Simulation summary

demicheleite-(Cl) (bismuth sulfide chloride), S_Cl^0, 24-atom supercell, referenced to the pure elements
functional: PBE+D3(BJ)
formation enthalpy: 2.26 eV